| compound | symmetry | method | result |
|---|---|---|---|
| MgCd5Te6 | Pm | r²SCAN | highest zone-centre vibration of the computed cell 250.1 cm⁻¹; energy of mixing from MgTe and CdTe in the R3m structure 1.033 meV/atom |
| ZrVGe | P4/nmm | PET-MAD-S 1.6 (machine-learned potential) | highest zone-centre vibration of the computed cell 295.9 cm⁻¹ |
| Ca4BiTe2Br | I4/mmm | r²SCAN | highest zone-centre vibration of the computed cell 179.3 cm⁻¹ |
| Fr2CuAgSO3 | Cm | HSE06 | highest zone-centre vibration of the computed cell 621.8 cm⁻¹ |
| WAlSe4 | Cmmm | SevenNet-l3i5 (machine-learned potential) | highest zone-centre vibration of the computed cell 340.1 cm⁻¹ |
| LaBr3 | Cmcm | SevenNet-l3i5+D3(BJ) (machine-learned potential) | highest zone-centre vibration of the computed cell 157.5 cm⁻¹ |
| BaGa2Se4 | Cccm | HSE06 | highest zone-centre vibration of the computed cell 291.6 cm⁻¹ |
| KNa2TlBr4 | P2/m | PET-OMat-S+D3(BJ) (machine-learned potential) | highest zone-centre vibration of the computed cell 162.8 cm⁻¹ |
| gold trifluoride | R-3m | PET-OMAD-S (machine-learned potential) | highest zone-centre vibration of the computed cell 513.5 cm⁻¹ |
| La3InCu4O8 | R-3m | PBEsol | highest zone-centre vibration of the computed cell 651.2 cm⁻¹; energy of mixing from LaCuO2 and InCuO2 in the R-3m structure 48.44 meV/atom; shear modulus (Hill average) 27.05 GPa; Young's modulus (Hill average) 75.17 GPa; elastic constant C11 157.8 GPa; elastic constant C12 74.29 GPa |
| HfAuGa | F-43m | HSE06 | highest zone-centre vibration of the computed cell 196.2 cm⁻¹ |
| cesium hydrogen sulfide | R3m | PBEsol | highest zone-centre vibration of the computed cell 2577 cm⁻¹ |
| TlZrS2Cl | P21/m | r²SCAN | highest zone-centre vibration of the computed cell 326.9 cm⁻¹ |
| SrMg2Sb2 | I4/mmm | r²SCAN | highest zone-centre vibration of the computed cell 315.8 cm⁻¹ |
| SnGe2SeS2 | Cm | MACE-MPA-0 (machine-learned potential) | highest zone-centre vibration of the computed cell 246.4 cm⁻¹ |
| ordered Mg0.8Zn0.2S0.6Se0.4 | Cm | r²SCAN | highest zone-centre vibration of the computed cell 361.6 cm⁻¹; energy of mixing from Zn5S3Se2 and Mg5S3Se2 in the Cm structure 11.24 meV/atom |
| AgSbS3 | Cmcm | r²SCAN | highest zone-centre vibration of the computed cell 483.0 cm⁻¹ |
| aluminium antimonide | Pa-3 | r²SCAN | highest zone-centre vibration of the computed cell 308.4 cm⁻¹ |
| RbCsMgBr3Cl | Imm2 | r²SCAN | highest zone-centre vibration of the computed cell 228.3 cm⁻¹; energy of mixing from RbCsMgCl4 and RbCsMgBr4 in the I4mm structure -7.705 meV/atom |
| ZnTaNO2 | I4/mcm | MACE-MPA-0+D3(BJ) (machine-learned potential) | highest zone-centre vibration of the computed cell 961.3 cm⁻¹ |
| CaMgTe2 | P4/mmm | PBEsol | highest zone-centre vibration of the computed cell 203.8 cm⁻¹; energy of mixing from CaTe and MgTe in the Fm-3m structure 46.58 meV/atom |
| Mg2ZnO3 | Immm | r²SCAN | highest zone-centre vibration of the computed cell 567.4 cm⁻¹ |
| K2CdSnCl6 | R-3 | HSE06 | highest zone-centre vibration of the computed cell 252.6 cm⁻¹ |
| cesium lead trichloride | Cmcm | PET-OMat-S (machine-learned potential) | highest zone-centre vibration of the computed cell 212.5 cm⁻¹ |